DFT results

With r2SCAN, we obtain for bismuth on the arsenic sublattice at the Ga-core 30° Shockley partial dislocation in cubic gallium arsenide (GaAs) (F-43m, cubic) (Burgers vector 1/6⟨112⟩, line along ⟨110⟩, glide plane (111), core structure: glide set, with its core atoms paired along the line, one defect per 16.0 Å of line) a distance from Bi to its nearest atom (at the core, charge 0) of 2.63 Å, a Löwdin charge of Bi (at the core, charge 0) of 0.18 e, a distance of its best site from the core's centre (charge 0) of 3.5 Å and an excess Voronoi volume of its best site in the clean core (charge 0) of 4.4 %.